CuIr6Ti5 [Immm, No. 71] was studied in DFT-r2SCAN, where its volume equals 14.6 Å³/atom.
Rb2UTe4 [I4/mmm] was studied in r2SCAN+rVV10, where its volume equals 44.2 Å³/atom.
Within DFT-r2SCAN, CaPd4Si3 [P4/mmm, No. 123] is found to have a volume of 16.5 Å³/atom.
Within DFT-r2SCAN, Ga2Hf3Zn4 [C2/m, No. 12] is found to have a volume of 16.5 Å³/atom.